First-principles data

When the (001) surface of Ti4MoN4 (space group I4/m) is calculated with RPBE, the adsorption energy of whole N2 in RPBE is -0.58 eV.
When the (10-10) face of Zr3GeN2 (space group #194) is calculated with RPBE, the adsorption energy of whole N2 in RPBE is -0.42 eV.
We ran RPBE on the (10-14) face of NiGd2P2 (space group #194) and found that its adsorption energy of whole N2 in RPBE is -0.64 eV.
When the (010) face of Ni5YSi3 (space group #62) is calculated with RPBE, the adsorption energy of whole N2 in RPBE is -0.29 eV.
We ran RPBE on the (010) surface of Ba4Si2O (space group P21/m) and found that its adsorption energy of whole N2 in RPBE is -0.51 eV.
We ran RPBE on the (20-21) face of Ni6YSi4 (space group #187) and found that its adsorption energy of whole N2 in RPBE is -0.20 eV.
We ran RPBE on the (510) face of Ni7Si3 (space group #12) and found that its adsorption energy of whole N2 in RPBE is -0.24 eV.
We ran RPBE on the (103) face of Tb3GeSe2 (space group #71) and found that its adsorption energy of whole N2 in RPBE is -0.22 eV.
When the (112) face of Ir3Ru (space group #139) is calculated with RPBE, the adsorption energy of whole N2 in RPBE is -0.30 eV.
We ran RPBE on the (111) face of Al2Fe21B6 (space group #225) and found that its adsorption energy of whole N2 in RPBE is -0.26 eV.
When the (123) face of ZnNi8Si2 (space group #71) is calculated with RPBE, the adsorption energy of whole N2 in RPBE is -0.54 eV.
We ran RPBE on the (211) face of ZnV3 (space group #223) and found that its adsorption energy of whole N2 in RPBE is -2.50 eV.
We ran RPBE on the (112) face of Ga3CuTm (space group #107) and found that its adsorption energy of whole N2 in RPBE is -0.20 eV.
We ran RPBE on the (111) face of NiSr2Ge3 (space group #69) and found that its adsorption energy of whole N2 in RPBE is -0.11 eV.
When the (100) face of Mg23Ba6 (space group #225) is calculated with RPBE, the adsorption energy of whole N2 in RPBE is -1.12 eV.
We ran RPBE on the (11-21) face of WC-type RuB and found that its adsorption energy of whole N2 in RPBE is -0.62 eV.
When the (001) face of Ga8RhY2 (space group #123) is calculated with RPBE, the adsorption energy of whole N2 in RPBE is -0.23 eV.
When the (113) face of Ga8IrLu2 (space group #123) is calculated with RPBE, the adsorption energy of whole N2 in RPBE is -0.24 eV.
We ran RPBE on the (001) face of Fe2YB2 (space group #139) and found that its adsorption energy of whole N2 in RPBE is -0.41 eV.
We ran RPBE on the (10-13) face of InPd2La (space group #194) and found that its adsorption energy of whole N2 in RPBE is -0.25 eV.
When the (10-10) face of TiZrAs2 (space group #186) is calculated with RPBE, the adsorption energy of whole N2 in RPBE is -0.21 eV.
When the (111) face of L12 Ni3Si is calculated with RPBE, the adsorption energy of whole N2 in RPBE is -0.19 eV.
When the (100) face of Fe13Ge3 (space group #221) is calculated with RPBE, the adsorption energy of whole N2 in RPBE is -0.24 eV.
We ran RPBE on the (031) surface of Y3Ge5 (space group Fdd2) and found that its adsorption energy of whole N2 in RPBE is -0.23 eV.
We ran RPBE on the (001) surface of Ti2AlGe3 (space group Amm2) and found that its adsorption energy of whole N2 in RPBE is -0.18 eV.
We ran RPBE on the (100) face of InZr3N (space group #221) and found that its adsorption energy of whole N2 in RPBE is -2.63 eV.
We ran RPBE on the (0001) face of CuLi2As (space group #194) and found that its adsorption energy of whole N2 in RPBE is -0.16 eV.
We ran RPBE on the (01-12) face of AlCoFe (space group #156) and found that its adsorption energy of whole N2 in RPBE is -0.45 eV.
When the (11-1) face of Zr4PSe5 (space group #12) is calculated with RPBE, the adsorption energy of whole N2 in RPBE is -0.12 eV.
When the (001) face of TiScGe4 (space group #38) is calculated with RPBE, the adsorption energy of whole N2 in RPBE is -0.24 eV.
We ran RPBE on the (100) face of Zr3Th2Si4 (space group #14) and found that its adsorption energy of whole N2 in RPBE is -0.91 eV.
We ran RPBE on the (100) face of V11Ge8 (space group #62) and found that its adsorption energy of whole N2 in RPBE is -0.96 eV.